Relaxed structures from a DFT study of Ti at the Σ13 (510)[001] symmetric tilt grain boundary in fcc Al

They can include metastable forms and reference structures, such as a clean host or a free molecule. Learned potentials proposed many of the starting structures, and made any amorphous part.

A periodic cell (Al203Ti), relaxed in r2SCAN with the first 30 atoms held:
204
Lattice="11.984 0 0 0 10.1844 0 0 0 27.3918" pbc="T T T"
Al 0.999 0.685 0.149
Al 4.993 0.685 0.149
Al 8.988 0.685 0.149
Al 0.999 6.846 0.127
Al 4.993 6.846 0.127
Al 8.988 6.846 0.127
Al 2.996 8.912 0.15
Al 6.991 8.912 0.15
Al 10.985 8.912 0.15
Al 2.996 4.814 0.486
Al 6.991 4.814 0.486
Al 10.985 4.814 0.486
Al 0.999 2.981 1.488
Al 4.993 2.981 1.488
Al 8.988 2.981 1.488
Al 2.996 0.987 1.898
Al 6.991 0.987 1.898
Al 10.985 0.987 1.898
Al 2.996 7.18 25.396
Al 6.991 7.18 25.396
Al 10.985 7.18 25.396
Al 0.999 9.129 25.543
Al 4.993 9.129 25.543
Al 8.988 9.129 25.543
Al 2.996 1.047 25.821
Al 6.991 1.047 25.821
Al 10.985 1.047 25.821
Al 0.999 3.084 26.283
Al 4.993 3.084 26.283
Al 8.988 3.084 26.283
Al 0.998 9.086 2.147
Al 4.997 9.09 2.15
Al 8.983 9.088 2.148
Al 3 7.155 2.313
Al 6.989 7.152 2.313
Al 10.981 7.156 2.314
Al 0.997 5.332 2.744
Al 4.992 5.325 2.748
Al 8.986 5.329 2.746
Al 2.999 3.382 3.298
Al 6.991 3.383 3.297
Al 10.986 3.385 3.296
Al 0.996 1.35 3.769
Al 4.993 1.351 3.773
Al 8.983 1.351 3.775
Al 2.998 9.535 4.091
Al 6.99 9.532 4.092
Al 10.982 9.534 4.089
Al 0.995 7.582 4.419
Al 4.991 7.582 4.421
Al 8.988 7.582 4.422
Al 2.994 5.677 4.801
Al 6.989 5.682 4.797
Al 10.983 5.679 4.803
Al 0.994 3.743 5.233
Al 4.992 3.748 5.234
Al 8.982 3.747 5.237
Al 2.997 1.768 5.651
Al 6.988 1.765 5.655
Al 10.983 1.768 5.65
Al 0.993 9.966 6.029
Al 4.99 9.966 6.039
Al 8.981 9.964 6.037
Al 2.993 7.993 6.405
Al 6.987 7.997 6.405
Al 10.981 7.994 6.404
Al 0.993 6.048 6.807
Al 4.99 6.049 6.805
Al 8.984 6.052 6.806
Al 2.993 4.115 7.199
Al 6.989 4.113 7.198
Al 10.98 4.115 7.2
Al 0.992 2.171 7.59
Al 4.989 2.172 7.605
Al 8.982 2.172 7.606
Al 2.991 0.197 7.965
Al 6.985 0.203 7.978
Al 10.978 0.197 7.962
Al 0.99 8.396 8.341
Al 4.987 8.401 8.353
Al 8.979 8.401 8.353
Al 2.987 6.424 8.766
Al 6.985 6.423 8.766
Al 10.982 6.424 8.767
Al 0.99 4.488 9.22
Al 4.974 4.488 9.228
Al 8.995 4.486 9.228
Al 2.979 2.572 9.57
Al 6.984 2.585 9.568
Al 10.985 2.571 9.571
Al 0.988 0.623 9.891
Al 4.984 0.633 9.916
Al 8.979 0.634 9.915
Al 2.982 8.823 10.247
Al 6.982 8.817 10.244
Al 10.982 8.824 10.244
Al 0.993 6.805 10.716
Al 4.976 6.799 10.716
Al 8.99 6.796 10.721
Al 2.972 4.848 11.249
Al 6.984 4.848 11.245
Al 11 4.848 11.257
Al 0.99 3.006 11.719
Al 4.977 3.044 11.725
Al 8.986 3.046 11.728
Al 6.981 1.094 11.843
Al 2.977 1.091 11.856
Al 10.983 1.094 11.858
Al 0.987 9.186 12.109
Al 4.98 9.179 12.116
Al 8.975 9.182 12.113
Al 2.993 7.132 12.582
Al 6.984 7.136 12.573
Al 10.981 7.134 12.581
Ti 0.986 1.19 13.838
Al 5 1.294 13.849
Al 2.931 3.298 13.823
Al 11.026 3.294 13.822
Al 6.974 3.367 13.827
Al 2.993 9.518 13.846
Al 6.976 9.516 13.847
Al 10.959 9.521 13.847
Al 8.953 1.297 13.851
Al 9.01 5.348 14.119
Al 4.944 5.348 14.166
Al 0.986 5.417 14.21
Al 2.993 7.224 15.193
Al 6.982 7.204 15.174
Al 10.953 7.221 15.189
Al 0.984 9.229 15.607
Al 4.979 9.222 15.598
Al 8.973 9.225 15.599
Al 2.967 1.111 15.831
Al 10.988 1.119 15.831
Al 6.976 1.107 15.855
Al 0.986 3.019 15.963
Al 4.973 3.033 16.002
Al 8.984 3.041 15.996
Al 2.962 4.865 16.422
Al 6.976 4.863 16.425
Al 10.986 4.864 16.417
Al 0.987 6.828 16.992
Al 4.981 6.815 16.993
Al 8.978 6.817 16.998
Al 6.976 8.842 17.472
Al 2.976 8.854 17.477
Al 10.98 8.855 17.474
Al 0.986 0.656 17.818
Al 4.978 0.66 17.795
Al 8.977 0.661 17.795
Al 2.973 2.603 18.112
Al 6.978 2.612 18.122
Al 10.985 2.606 18.11
Al 0.986 4.518 18.487
Al 4.97 4.512 18.484
Al 8.989 4.511 18.481
Al 6.977 6.45 18.934
Al 2.983 6.452 18.927
Al 10.974 6.454 18.928
Al 8.975 8.432 19.349
Al 0.988 8.43 19.365
Al 4.984 8.431 19.35
Al 6.979 0.236 19.733
Al 2.986 0.231 19.754
Al 10.975 0.232 19.751
Al 0.993 2.206 20.118
Al 4.986 2.203 20.104
Al 8.982 2.206 20.105
Al 2.99 4.149 20.496
Al 6.984 4.146 20.499
Al 10.977 4.15 20.496
Al 0.99 6.084 20.887
Al 4.985 6.086 20.891
Al 8.979 6.088 20.89
Al 2.989 8.028 21.299
Al 6.984 8.032 21.3
Al 10.976 8.029 21.298
Al 0.994 10.006 21.688
Al 4.991 10.004 21.678
Al 8.98 10.006 21.675
Al 2.993 1.804 22.058
Al 6.985 1.802 22.054
Al 10.98 1.806 22.056
Al 0.999 3.775 22.46
Al 4.994 3.778 22.46
Al 8.986 3.78 22.46
Al 2.992 5.711 22.907
Al 6.99 5.716 22.911
Al 10.984 5.713 22.905
Al 0.996 7.624 23.264
Al 4.987 7.625 23.262
Al 8.986 7.626 23.263
Al 2.994 9.576 23.618
Al 6.988 9.573 23.618
Al 10.98 9.578 23.617
Al 0.999 1.394 23.961
Al 4.995 1.392 23.956
Al 8.985 1.393 23.956
Al 2.994 3.415 24.412
Al 6.989 3.416 24.413
Al 10.982 3.416 24.411
Al 1.002 5.367 24.931
Al 4.996 5.363 24.932
Al 8.989 5.363 24.931

A periodic cell (Al203Ti), relaxed in r2SCAN with the first 30 atoms held:
204
Lattice="11.984 0 0 0 10.1844 0 0 0 27.3918" pbc="T T T"
Al 0.999 0.685 0.149
Al 4.993 0.685 0.149
Al 8.988 0.685 0.149
Al 0.999 6.846 0.127
Al 4.993 6.846 0.127
Al 8.988 6.846 0.127
Al 2.996 8.912 0.15
Al 6.991 8.912 0.15
Al 10.985 8.912 0.15
Al 2.996 4.814 0.486
Al 6.991 4.814 0.486
Al 10.985 4.814 0.486
Al 0.999 2.981 1.488
Al 4.993 2.981 1.488
Al 8.988 2.981 1.488
Al 2.996 0.987 1.898
Al 6.991 0.987 1.898
Al 10.985 0.987 1.898
Al 2.996 7.18 25.396
Al 6.991 7.18 25.396
Al 10.985 7.18 25.396
Al 0.999 9.129 25.543
Al 4.993 9.129 25.543
Al 8.988 9.129 25.543
Al 2.996 1.047 25.821
Al 6.991 1.047 25.821
Al 10.985 1.047 25.821
Al 0.999 3.084 26.283
Al 4.993 3.084 26.283
Al 8.988 3.084 26.283
Al 0.998 9.094 2.146
Al 4.993 9.098 2.151
Al 8.985 9.099 2.153
Al 2.998 7.164 2.307
Al 6.988 7.163 2.314
Al 10.981 7.165 2.309
Al 0.995 5.335 2.729
Al 8.983 5.335 2.747
Al 4.992 5.335 2.75
Al 2.997 3.386 3.294
Al 6.99 3.392 3.289
Al 10.984 3.389 3.29
Al 0.994 1.356 3.776
Al 4.989 1.356 3.776
Al 8.988 1.356 3.777
Al 2.993 9.545 4.1
Al 6.99 9.546 4.097
Al 10.985 9.544 4.101
Al 0.997 7.594 4.408
Al 4.993 7.596 4.425
Al 8.986 7.597 4.427
Al 2.994 5.689 4.782
Al 6.988 5.695 4.805
Al 10.983 5.691 4.78
Al 0.996 3.752 5.217
Al 4.991 3.758 5.234
Al 8.983 3.759 5.234
Al 2.989 1.778 5.663
Al 6.989 1.781 5.655
Al 10.987 1.78 5.664
Al 0.993 9.98 6.039
Al 4.976 9.976 6.045
Al 8.995 9.976 6.047
Al 2.983 8.007 6.406
Al 6.988 8.014 6.4
Al 10.988 8.006 6.404
Al 0.992 6.066 6.779
Al 4.984 6.071 6.803
Al 8.984 6.071 6.804
Al 2.983 4.14 7.189
Al 6.984 4.136 7.194
Al 10.985 4.142 7.19
Al 0.991 2.208 7.605
Al 4.978 2.194 7.607
Al 8.987 2.198 7.607
Al 2.974 0.224 7.987
Al 6.984 0.23 7.971
Al 10.992 0.227 7.989
Al 0.989 8.407 8.364
Al 4.975 8.417 8.361
Al 8.987 8.418 8.362
Al 2.971 6.442 8.781
Al 10.991 6.444 8.781
Al 6.984 6.453 8.763
Al 0.991 4.525 9.196
Al 4.983 4.516 9.199
Al 8.979 4.521 9.199
Al 2.983 2.617 9.589
Al 6.982 2.61 9.584
Al 10.982 2.616 9.588
Al 0.988 0.674 9.909
Al 4.981 0.665 9.916
Al 8.98 0.667 9.917
Al 2.96 8.816 10.239
Al 11.002 8.82 10.238
Al 6.981 8.855 10.234
Ti 0.989 6.824 10.698
Al 4.992 6.816 10.699
Al 8.964 6.816 10.704
Al 2.97 4.892 11.216
Al 6.98 4.861 11.242
Al 10.992 4.897 11.211
Al 0.987 3.037 11.686
Al 4.961 3.044 11.678
Al 8.999 3.046 11.678
Al 2.967 1.086 11.848
Al 10.988 1.083 11.848
Al 6.979 1.13 11.868
Al 0.983 9.185 12.116
Al 4.974 9.209 12.098
Al 8.98 9.211 12.099
Al 2.99 7.235 12.507
Al 6.976 7.224 12.508
Al 10.975 7.237 12.506
Al 0.986 5.438 13.317
Al 4.971 5.402 13.386
Al 8.988 5.407 13.376
Al 4.963 1.318 13.844
Al 8.992 1.316 13.847
Al 0.985 1.288 13.862
Al 2.953 3.399 13.879
Al 6.98 3.39 13.892
Al 11.006 3.397 13.885
Al 2.996 9.525 13.877
Al 6.976 9.519 13.853
Al 10.954 9.523 13.876
Al 2.975 7.101 15.117
Al 6.977 7.1 15.109
Al 10.975 7.098 15.114
Al 0.984 9.151 15.58
Al 4.991 9.16 15.59
Al 8.962 9.159 15.59
Al 2.983 1.083 15.869
Al 6.978 1.086 15.854
Al 10.974 1.081 15.867
Al 0.989 3.018 16.037
Al 4.975 3.037 16.006
Al 8.984 3.031 16.012
Al 2.979 4.843 16.506
Al 6.978 4.845 16.503
Al 10.975 4.84 16.501
Al 0.987 6.797 17.004
Al 4.98 6.799 16.99
Al 8.981 6.8 16.991
Al 2.982 8.821 17.439
Al 10.974 8.821 17.44
Al 6.978 8.812 17.451
Al 0.989 0.631 17.789
Al 4.984 0.633 17.788
Al 8.978 0.634 17.789
Al 6.98 2.578 18.146
Al 2.987 2.585 18.152
Al 10.972 2.583 18.152
Al 0.987 4.498 18.511
Al 4.985 4.501 18.505
Al 8.976 4.502 18.506
Al 6.979 6.444 18.949
Al 2.987 6.442 18.953
Al 10.972 6.442 18.952
Al 0.99 8.418 19.35
Al 4.983 8.422 19.349
Al 8.98 8.421 19.349
Al 2.989 0.21 19.732
Al 6.981 0.214 19.732
Al 10.974 0.211 19.733
Al 0.993 2.183 20.116
Al 4.988 2.187 20.116
Al 8.979 2.187 20.115
Al 2.99 4.129 20.516
Al 6.985 4.129 20.516
Al 10.979 4.13 20.514
Al 0.991 6.076 20.902
Al 4.987 6.076 20.899
Al 8.978 6.076 20.9
Al 2.99 8.022 21.296
Al 6.985 8.021 21.299
Al 10.978 8.021 21.296
Al 0.996 9.994 21.674
Al 4.99 9.993 21.676
Al 8.982 9.993 21.676
Al 2.995 1.788 22.056
Al 6.987 1.787 22.062
Al 10.978 1.788 22.058
Al 0.998 3.766 22.464
Al 4.993 3.766 22.464
Al 8.984 3.767 22.464
Al 2.996 5.708 22.913
Al 6.989 5.707 22.913
Al 10.983 5.71 22.913
Al 0.997 7.623 23.27
Al 4.991 7.623 23.268
Al 8.986 7.623 23.268
Al 2.995 9.573 23.619
Al 6.988 9.572 23.62
Al 10.981 9.573 23.62
Al 0.999 1.385 23.955
Al 4.994 1.388 23.957
Al 8.986 1.387 23.957
Al 2.995 3.409 24.414
Al 6.989 3.408 24.413
Al 10.983 3.41 24.413
Al 1.001 5.363 24.939
Al 4.995 5.362 24.935
Al 8.989 5.361 24.934

A periodic cell (Al204), relaxed in r2SCAN with the first 30 atoms held:
204
Lattice="11.984 0 0 0 10.1844 0 0 0 27.3918" pbc="T T T"
Al 0.999 0.685 0.149
Al 4.993 0.685 0.149
Al 8.988 0.685 0.149
Al 0.999 6.846 0.127
Al 4.993 6.846 0.127
Al 8.988 6.846 0.127
Al 2.996 8.912 0.15
Al 6.991 8.912 0.15
Al 10.985 8.912 0.15
Al 2.996 4.814 0.486
Al 6.991 4.814 0.486
Al 10.985 4.814 0.486
Al 0.999 2.981 1.488
Al 4.993 2.981 1.488
Al 8.988 2.981 1.488
Al 2.996 0.987 1.898
Al 6.991 0.987 1.898
Al 10.985 0.987 1.898
Al 2.996 7.18 25.396
Al 6.991 7.18 25.396
Al 10.985 7.18 25.396
Al 0.999 9.129 25.543
Al 4.993 9.129 25.543
Al 8.988 9.129 25.543
Al 2.996 1.047 25.821
Al 6.991 1.047 25.821
Al 10.985 1.047 25.821
Al 0.999 3.084 26.283
Al 4.993 3.084 26.283
Al 8.988 3.084 26.283
Al 0.998 9.092 2.149
Al 4.992 9.092 2.149
Al 8.987 9.092 2.149
Al 2.994 7.16 2.312
Al 6.989 7.16 2.312
Al 10.984 7.16 2.312
Al 0.995 5.333 2.745
Al 4.99 5.333 2.745
Al 8.985 5.333 2.745
Al 2.996 3.389 3.296
Al 6.99 3.389 3.296
Al 10.985 3.389 3.296
Al 0.996 1.355 3.773
Al 4.991 1.355 3.773
Al 8.985 1.355 3.774
Al 2.994 9.541 4.095
Al 6.989 9.541 4.095
Al 10.984 9.541 4.095
Al 0.996 7.59 4.422
Al 4.991 7.59 4.422
Al 8.986 7.59 4.422
Al 2.993 5.689 4.798
Al 6.988 5.689 4.798
Al 10.982 5.689 4.798
Al 0.995 3.754 5.232
Al 4.99 3.754 5.232
Al 8.984 3.754 5.232
Al 2.993 1.778 5.654
Al 6.988 1.778 5.654
Al 10.983 1.778 5.654
Al 0.993 9.974 6.033
Al 4.987 9.974 6.033
Al 8.982 9.974 6.033
Al 2.991 8.006 6.4
Al 6.986 8.006 6.4
Al 10.98 8.006 6.4
Al 0.992 6.064 6.804
Al 4.986 6.064 6.804
Al 8.981 6.064 6.804
Al 2.99 4.129 7.197
Al 6.985 4.128 7.197
Al 10.979 4.129 7.197
Al 0.99 2.186 7.601
Al 4.985 2.186 7.601
Al 8.979 2.186 7.601
Al 2.988 0.217 7.97
Al 6.983 0.217 7.97
Al 10.978 0.217 7.97
Al 0.988 8.414 8.349
Al 4.982 8.414 8.349
Al 8.977 8.414 8.349
Al 2.987 6.438 8.769
Al 6.981 6.439 8.769
Al 10.976 6.438 8.769
Al 0.988 4.504 9.2
Al 4.983 4.504 9.199
Al 8.977 4.504 9.199
Al 2.985 2.602 9.579
Al 6.98 2.601 9.579
Al 10.975 2.601 9.579
Al 0.987 0.65 9.908
Al 4.981 0.65 9.908
Al 8.976 0.65 9.908
Al 2.985 8.835 10.23
Al 6.98 8.835 10.23
Al 10.974 8.835 10.23
Al 0.987 6.804 10.706
Al 4.981 6.804 10.706
Al 8.976 6.804 10.706
Al 2.986 4.86 11.252
Al 6.981 4.86 11.252
Al 10.975 4.86 11.252
Al 0.987 3.03 11.681
Al 4.981 3.03 11.681
Al 8.976 3.03 11.681
Al 2.983 1.101 11.855
Al 6.978 1.101 11.856
Al 10.973 1.101 11.855
Al 0.984 9.205 12.107
Al 4.979 9.205 12.107
Al 8.973 9.205 12.107
Al 2.985 7.214 12.518
Al 6.98 7.214 12.518
Al 10.974 7.214 12.518
Al 0.985 5.373 13.469
Al 4.979 5.372 13.47
Al 8.974 5.372 13.47
Al 0.985 1.295 13.856
Al 4.979 1.295 13.856
Al 8.974 1.295 13.856
Al 2.983 3.354 13.883
Al 6.978 3.354 13.883
Al 10.973 3.354 13.882
Al 2.98 9.515 13.861
Al 6.974 9.515 13.862
Al 10.969 9.515 13.861
Al 2.978 7.116 15.125
Al 6.973 7.117 15.125
Al 10.967 7.116 15.125
Al 0.983 9.16 15.588
Al 4.978 9.16 15.587
Al 8.972 9.16 15.587
Al 2.982 1.084 15.863
Al 6.977 1.084 15.863
Al 10.972 1.084 15.863
Al 0.986 3.033 16.008
Al 4.981 3.032 16.008
Al 8.975 3.032 16.008
Al 2.98 4.846 16.482
Al 6.975 4.846 16.481
Al 10.969 4.846 16.482
Al 0.986 6.802 17.001
Al 4.981 6.802 17.001
Al 8.975 6.802 17.001
Al 2.981 8.822 17.45
Al 6.976 8.823 17.45
Al 10.971 8.822 17.45
Al 0.987 0.637 17.788
Al 4.982 0.637 17.788
Al 8.977 0.637 17.788
Al 2.984 2.586 18.143
Al 6.979 2.586 18.143
Al 10.973 2.586 18.143
Al 0.986 4.501 18.499
Al 4.981 4.501 18.499
Al 8.976 4.501 18.499
Al 2.983 6.443 18.949
Al 6.978 6.443 18.949
Al 10.972 6.443 18.949
Al 0.988 8.421 19.351
Al 4.983 8.421 19.351
Al 8.977 8.421 19.351
Al 2.986 0.214 19.732
Al 6.98 0.214 19.732
Al 10.975 0.214 19.732
Al 0.991 2.188 20.112
Al 4.986 2.188 20.112
Al 8.981 2.188 20.112
Al 2.99 4.133 20.512
Al 6.984 4.133 20.512
Al 10.979 4.133 20.512
Al 0.99 6.077 20.899
Al 4.985 6.077 20.899
Al 8.979 6.077 20.899
Al 2.989 8.023 21.297
Al 6.983 8.022 21.297
Al 10.978 8.022 21.297
Al 0.994 9.996 21.675
Al 4.989 9.996 21.675
Al 8.984 9.996 21.675
Al 2.992 1.789 22.058
Al 6.986 1.789 22.059
Al 10.981 1.789 22.058
Al 0.996 3.767 22.463
Al 4.991 3.767 22.462
Al 8.986 3.767 22.462
Al 2.994 5.708 22.911
Al 6.989 5.708 22.911
Al 10.983 5.708 22.911
Al 0.996 7.623 23.267
Al 4.991 7.623 23.267
Al 8.986 7.623 23.267
Al 2.993 9.574 23.618
Al 6.987 9.574 23.618
Al 10.982 9.574 23.618
Al 0.998 1.388 23.958
Al 4.993 1.388 23.958
Al 8.987 1.388 23.958
Al 2.993 3.408 24.412
Al 6.987 3.408 24.412
Al 10.982 3.408 24.412
Al 1.001 5.362 24.934
Al 4.995 5.362 24.934
Al 8.99 5.361 24.934

A periodic cell (Al203Ti), relaxed in r2SCAN with the first 30 atoms held:
204
Lattice="11.984 0 0 0 10.1844 0 0 0 27.3918" pbc="T T T"
Al 0.999 0.685 0.149
Al 4.993 0.685 0.149
Al 8.988 0.685 0.149
Al 0.999 6.846 0.127
Al 4.993 6.846 0.127
Al 8.988 6.846 0.127
Al 2.996 8.912 0.15
Al 6.991 8.912 0.15
Al 10.985 8.912 0.15
Al 2.996 4.814 0.486
Al 6.991 4.814 0.486
Al 10.985 4.814 0.486
Al 0.999 2.981 1.488
Al 4.993 2.981 1.488
Al 8.988 2.981 1.488
Al 2.996 0.987 1.898
Al 6.991 0.987 1.898
Al 10.985 0.987 1.898
Al 2.996 7.18 25.396
Al 6.991 7.18 25.396
Al 10.985 7.18 25.396
Al 0.999 9.129 25.543
Al 4.993 9.129 25.543
Al 8.988 9.129 25.543
Al 2.996 1.047 25.821
Al 6.991 1.047 25.821
Al 10.985 1.047 25.821
Al 0.999 3.084 26.283
Al 4.993 3.084 26.283
Al 8.988 3.084 26.283
Al 1 9.089 2.148
Al 4.993 9.088 2.149
Al 8.988 9.089 2.149
Al 2.999 7.156 2.308
Al 6.992 7.156 2.312
Al 10.984 7.156 2.309
Al 1 5.332 2.736
Al 4.993 5.33 2.742
Al 8.986 5.329 2.739
Al 2.997 3.384 3.295
Al 6.992 3.382 3.295
Al 10.986 3.385 3.293
Al 0.995 1.346 3.774
Al 4.992 1.348 3.773
Al 8.986 1.349 3.772
Al 2.998 9.532 4.09
Al 6.99 9.531 4.09
Al 10.984 9.532 4.09
Al 0.998 7.584 4.414
Al 4.992 7.584 4.419
Al 8.987 7.583 4.417
Al 2.996 5.683 4.793
Al 6.989 5.681 4.794
Al 10.982 5.682 4.792
Al 0.994 3.741 5.23
Al 4.992 3.742 5.231
Al 8.983 3.742 5.229
Al 6.989 1.76 5.647
Al 2.996 1.759 5.651
Al 10.98 1.76 5.652
Al 0.994 9.959 6.035
Al 4.99 9.959 6.036
Al 8.983 9.96 6.035
Al 2.994 7.993 6.405
Al 6.986 7.993 6.403
Al 10.981 7.994 6.403
Al 0.995 6.048 6.794
Al 4.989 6.048 6.799
Al 8.983 6.049 6.797
Al 2.993 4.107 7.184
Al 6.987 4.106 7.183
Al 10.982 4.106 7.184
Al 0.992 2.16 7.596
Al 4.989 2.165 7.595
Al 8.98 2.164 7.596
Al 2.992 0.188 7.975
Al 6.985 0.193 7.976
Al 10.977 0.19 7.976
Al 0.991 8.395 8.351
Al 4.984 8.399 8.354
Al 8.98 8.399 8.351
Al 2.992 6.422 8.752
Al 6.985 6.424 8.755
Al 10.977 6.421 8.75
Al 0.991 4.481 9.192
Al 4.988 4.484 9.199
Al 8.978 4.483 9.199
Al 2.991 2.568 9.548
Al 10.977 2.568 9.547
Al 6.984 2.563 9.556
Al 0.988 0.615 9.915
Al 4.985 0.619 9.914
Al 8.978 0.621 9.915
Al 6.981 8.801 10.249
Al 2.986 8.808 10.264
Al 10.977 8.808 10.264
Al 0.992 6.781 10.702
Al 4.982 6.784 10.718
Al 8.983 6.786 10.717
Al 2.987 4.83 11.198
Al 6.985 4.835 11.199
Al 10.982 4.831 11.194
Al 0.991 3.008 11.664
Al 4.979 3.026 11.695
Al 8.985 3.025 11.691
Al 2.987 1.075 11.838
Al 10.976 1.075 11.838
Al 6.983 1.077 11.851
Al 0.986 9.139 12.126
Al 4.995 9.151 12.114
Al 8.963 9.152 12.112
Al 2.981 7.088 12.591
Al 6.985 7.09 12.599
Al 10.986 7.089 12.589
Al 0.986 1.285 13.843
Al 2.952 3.398 13.818
Al 6.979 3.386 13.801
Al 11.006 3.401 13.812
Al 3 9.519 13.829
Al 10.955 9.519 13.829
Al 4.965 1.312 13.859
Al 8.993 1.315 13.859
Al 6.978 9.514 13.854
Al 4.974 5.396 14.321
Al 8.987 5.402 14.326
Al 0.987 5.436 14.39
Al 2.99 7.231 15.198
Al 6.975 7.22 15.2
Al 10.968 7.231 15.197
Al 0.986 9.184 15.59
Al 4.974 9.208 15.607
Al 8.979 9.209 15.608
Al 6.98 1.128 15.838
Al 2.967 1.082 15.858
Al 10.99 1.08 15.859
Al 0.989 3.035 16.019
Al 4.961 3.043 16.025
Al 9 3.044 16.024
Al 2.967 4.891 16.488
Al 6.976 4.858 16.457
Al 10.989 4.896 16.491
Ti 0.989 6.823 17.005
Al 4.993 6.824 17.01
Al 8.965 6.818 17.006
Al 2.956 8.818 17.464
Al 11.001 8.822 17.461
Al 6.979 8.859 17.468
Al 0.989 0.676 17.798
Al 4.981 0.67 17.79
Al 8.981 0.669 17.789
Al 2.982 2.618 18.116
Al 6.981 2.613 18.12
Al 10.981 2.618 18.117
Al 0.989 4.526 18.508
Al 4.984 4.523 18.505
Al 8.978 4.526 18.509
Al 2.97 6.453 18.924
Al 6.979 6.463 18.942
Al 10.99 6.451 18.924
Al 0.99 8.417 19.336
Al 4.973 8.432 19.34
Al 8.988 8.431 19.339
Al 2.971 0.234 19.72
Al 6.981 0.241 19.738
Al 10.99 0.234 19.721
Al 0.994 2.216 20.109
Al 4.981 2.207 20.108
Al 8.99 2.206 20.107
Al 6.985 4.149 20.51
Al 2.984 4.154 20.515
Al 10.985 4.153 20.514
Al 0.993 6.085 20.919
Al 4.984 6.093 20.895
Al 8.985 6.089 20.895
Al 2.983 8.028 21.295
Al 6.984 8.035 21.299
Al 10.99 8.027 21.294
Al 0.995 10.006 21.673
Al 4.979 10.002 21.667
Al 8.995 10.002 21.666
Al 2.989 1.798 22.048
Al 10.985 1.799 22.048
Al 6.986 1.802 22.056
Al 0.998 3.768 22.48
Al 4.997 3.776 22.463
Al 8.985 3.776 22.462
Al 2.994 5.711 22.927
Al 6.989 5.715 22.904
Al 10.983 5.71 22.927
Al 0.996 7.629 23.276
Al 4.991 7.63 23.259
Al 8.984 7.63 23.259
Al 2.994 9.58 23.611
Al 6.987 9.578 23.614
Al 10.983 9.579 23.61
Al 0.997 1.39 23.955
Al 4.991 1.39 23.955
Al 8.989 1.39 23.957
Al 2.995 3.41 24.418
Al 6.988 3.416 24.421
Al 10.981 3.411 24.417
Al 0.998 5.362 24.949
Al 4.998 5.362 24.93
Al 8.986 5.362 24.929
